Simulation summary

We ran r2SCAN on Fe₁₀Al [I4/mmm, tetragonal] and found that its theoretical band-gap energy is 0.00 eV.

When TiSi2O6 [Pbcn] is calculated with r2SCAN, the theoretical band-gap energy is 3.76 eV.

When W₉TeO₃₀ [P2₁, monoclinic] is calculated with HSE06, the theoretical band-gap energy is 2.76 eV.

When La₃AsTe₃ [I4₁32, cubic] is calculated with r2SCAN+rVV10, the theoretical band-gap energy is 0.84 eV.

We ran HSE06 on Na₅WSbS₈ [I4̄, tetragonal] and found that its theoretical band-gap energy is 2.71 eV.

When YInS₂ [R3̄m, rhombohedral] is calculated with HSE06, the theoretical band-gap energy is 1.54 eV.

We ran HSE06 on Th(OH)₂F₂ [P4₂/mbc, tetragonal] and found that its theoretical band-gap energy is 5.97 eV.

When Bi₁₂CuIn₁₉O₄₈ [P1̄, triclinic] is calculated with HSEsol, the theoretical band-gap energy is 1.97 eV.

We ran HSE06 on RaZn₃Se₄ [P3₁21, trigonal] and found that its theoretical band-gap energy is 2.22 eV.

We ran HSE06 on GeSi₁₁C₁₂ [Pmc2₁, orthorhombic] and found that its theoretical band-gap energy is 2.95 eV.

We ran r2SCAN on Ru3IrTe6Se2 [R-3] and found that its theoretical band-gap energy is 0.00 eV.

When Cs₃KLi₂(PO₄)₂ [P4̄, tetragonal] is calculated with HSE06, the theoretical band-gap energy is 6.46 eV.

We ran HSE06 on CuAlCOCl₄ [P1̄, triclinic] and found that its theoretical band-gap energy is 5.50 eV.

When Ag8MnGa7O8S8 [P1] is calculated with HSE06, the theoretical band-gap energy is 0.84 eV.

We ran r2SCAN+rVV10 on MgAl₃As₃Te [P3m1, trigonal] and found that its theoretical band-gap energy is 1.80 eV.

When GeSi₄C₅ [I4̄, tetragonal] is calculated with HSE06, the theoretical band-gap energy is 2.32 eV.